We ran r2SCAN meta-GGA on Fe2I5Br in Cm and found that its largest local magnetic moment (spin contribution) is 3.856 Bohr magnetons.